3C-SiC [F-43m, No. 216], Cu-on-Si substitution, spin state with total moment 2 μB for defect charge -1 and 1 μB for defect charge -2
functional: DD-r²SCAN
remark: the spin is unsure; from an extrapolated curve; such barriers missed their lab check, and real ones can be far lower
classical activation energy for electron capture at charge -1, from the CC diagram: 0.04 eV

theta-Al2O3 [C2/m, No. 12], missing Al atom, Al sublattice position coordinated by 4 O atoms, mean separation 1.77 Å, total spin magnetization 2 μB (charge state -1), 1 μB (charge state -2), metastable state of the -2 defect
functional: DD-r²SCAN
remark: from an extrapolated curve; such barriers missed their lab check, and real ones can be far lower
classical activation energy for electron capture at charge -1, from the CC diagram: 1.89 eV
classical hole trapping barrier from configuration-coordinate potential energy curves, defect charge -2 before capture: 0.85 eV